We ran DFT (r2SCAN) on Sr on Hf's site next to Ti on Hf's site in monoclinic HfO2 (P21/c) (remark: the host may rearrange around Sr_Hf–Ti_Hf(0); the host may rearrange around Sr_Hf(0)) and found that its binding energy Eb (positive if bound) for (Sr_Hf–Ti_Hf)^{0} formed from Sr_Hf^{0} + Ti_Hf^{0} is 0.77 eV.

We ran hybrid DFT (HSE06) on the complex formed by a substitutional Ga impurity at the Si site and a substitutional Hf impurity at the Si site in alpha-quartz SiO2 (P3221, No. 154) (remark: Ga_Si–Hf_Si(0) has rearranged away from the named sites) and found that its binding energy Eb (positive if bound) for neutral defects is 0.35 eV.

We ran PBE0 on Cl on O's site next to Cl on O's site in alpha-Al2O3 (R-3c) (remark: the host may rearrange around Cl_O(-1)) and found that its binding energy Eb (positive if bound) for (Cl_O–Cl_O)^{0} formed from Cl_O^{-1} + Cl_O^{+1} is 1.53 eV.

We ran PBE0 on the complex formed by a substitutional C impurity at the O site and a substitutional Ca impurity at the Zr site in baddeleyite (ZrO2) (remark: the host may rearrange around C_O–Ca_Zr(+2); the host may rearrange around C_O(+4)) and found that its binding energy Eb (positive if bound) for (C_O–Ca_Zr)^{+2} formed from C_O^{+4} + Ca_Zr^{-2} is 2.39 eV.